DFT results

Within AM05, Hg2CrO4 (C2/c) (remark: doubtful: it includes the strain energy of another functional's geometry) is found to have an enthalpy of formation of -1.11 eV per atom.
Within GGA-PBE, Fe2Co3PdNi2 (Pmm2) is found to have an enthalpy of formation of -0.02 eV per atom.
Within GGA-PBEsol, PbVGe2 (P3m1) (remark: doubtful: it includes the strain energy of another functional's geometry) is found to have an enthalpy of formation of 0.24 eV per atom.
TiWO5 (Pmm2) was studied in LAK (remark: doubtful: it includes the strain energy of another functional's geometry), where its enthalpy of formation equals -2.70 eV per atom.